{"formula": "4H-carborundum", "case": "carbon-site manganese, 4H structure, Mn relaxed from the quasi-cubic C site to an interstitial-like position next to the vacancy, defect charge +2, 3 unpaired spins, no electron-phonon scattering, defect density 1e20 cm^-3, orientationally averaged", "xc": "PBEsol (partly with r²SCAN force constants) + T-matrix and Boltzmann transport", "remark": "the same calculation in r2SCAN missed its lab check on dopants that give free carriers; the defect's scattering is probably a little low; leaves out scattering by the defect's spin or reorientation; from a small supercell, whose images affect the defect strongly", "reduction of the lattice thermal conductivity at 300 K [%]": 70, "added thermal resistivity at 300 K [m K/kW]": 5.5}